[r²SCAN] NaInTiF6 (P312), neutral V(F) center, 27-atom supercell: total spin moment per cell = 1 Bohr magnetons, largest local spin magnetic moment μ_spin = 0.595 Bohr magnetons
[GGA-PBEsol] ordered Hf0.5Ti0.5N (P6_3/mmc), neutral Hf(Ti) center, 32-atom supercell: DOS within ~0.4 eV of E_F = 0.150 states/eV per atom
[r²SCAN] TiCo2Al2 (R3m) (remark: doubtful: it includes the strain energy of another functional's geometry): E_form = -0.11 eV atom⁻¹
[r²SCAN] Ni2AsSe2 (P6_3/mmc) (remark: doubtful: it includes the strain energy of another functional's geometry): E_form = -0.33 eV atom⁻¹
[vdW-DF-cx] CaLaAgTe3 (0 1 0) (P2_1/m), 6.5 Å slab: VBM depth below vacuum = 4.46 eV
[r²SCAN+D3(BJ)-ATM] BeCu2SiTe4 (I-42m) (remark: doubtful): static relative permittivity = 11.9
[r²SCAN] Pd20Ag3Au (I4/mmm): DOS within ~0.4 eV of E_F = 1.342 states/eV per atom, enthalpy of mixing ΔH_mix from the P4/mmm end members Pd5Au and Pd5Ag = -3.331 meV per atom
[GGA-PBEsol] YScZnIn (1 1 0) (F-43m), 5.0 Å slab: surface energy γ = 1.18 J/m^2
[SCAN+rVV10] NpOSe (P4/nmm): largest local spin magnetic moment μ_spin = 3.361 Bohr magnetons
[r²SCAN-L] TaPO5 (P4/nmm), neutral V(P) center, 28-atom supercell: calculated max. energy gap near E_F = 2.319 eV, calculated HOMO-LUMO gap = 0.000 eV
[BEEF-vdW] Nb4Mn3Fe (Pmmm), neutral Nb(Mn) center (site 2 of 2), 32-atom supercell: DOS within ~0.4 eV of E_F = 0.664 states/eV per atom, spin polarisation in the vicinity of the Fermi level = 20.12 %, total spin moment per cell = 1.849 Bohr magnetons, largest local spin magnetic moment μ_spin = 0.921 Bohr magnetons
[GGA-PBEsol] CuZnCr4S8 (I-4m2), neutral S(Cr) center, 28-atom supercell: DOS within ~0.4 eV of E_F = 0.246 states/eV per atom, spin polarisation in the vicinity of the Fermi level = 69.68 %, total spin moment per cell = 19.96 Bohr magnetons, largest local spin magnetic moment μ_spin = 2.709 Bohr magnetons
[rVV10] Mo5S7SeTe2 (Cm), sheet, 1 ML: calculated bandgap = 1.36 eV
[r²SCAN] Ta4CoP (I422), neutral Co(P) center, 24-atom supercell: average nearest-neighbor outward relaxation at the defect site = -0.014 Å, maximum host-atom displacement = 0.019 Å
[r²SCAN-L] Ta3Ag2 (1 1 0) (I4/mmm), 9.5 Å slab: vacuum work function = 4.56 eV
[DFT-LDA] tetragonal Mo5Si3 (I4/mcm): DOS within ~0.4 eV of E_F = 0.652 states/eV per atom
[GGA-PBEsol] MnSe (manganese selenide) (R-3m), neutral Se(Mn) center (7-fold site), 24-atom supercell (remark: not the ground state): spin polarisation in the vicinity of the Fermi level = -16.71 %, total spin moment per cell = 42.36 Bohr magnetons, largest local spin magnetic moment μ_spin = 3.964 Bohr magnetons
[optB88-vdW] Sr2Au2Bi (1 1 0) (Cmmm), 9.0 Å slab: DOS within ~0.2 eV of E_F = 0.371 states/eV per atom
[r²SCAN+SOC] Au2Cu (I4/mmm), Ag(Au) center, site fraction 1/18: DOS within ~0.4 eV of E_F = 0.276 states/eV per atom
[r²SCAN] FeRhNi2 (P4/mmm), neutral Ni(Fe) center, relative to the pure elements, supercell of 32 atoms: E_form = 0.84 eV
[HSE] ULa2O6 (11-20) (P-3m1), 5.9 Å slab: E_vac − E_CBM = 2.66 eV
[SOGGA] Ba2NiCu (11-20) (R3m), 4.3 Å slab (remark: doubtful: it includes the strain energy of another functional's geometry): surface energy γ = 0.59 J/m^2
[r²SCAN] La2Ir2Pt2P3 (1 0 0) (I-4m2), 8.2 Å slab: DOS within ~0.2 eV of E_F = 0.454 states/eV per atom
[DFT-LDA] MgZr2Sn (I4/mmm), (100) surface, 8.6 Å film: vacuum work function = 3.98 eV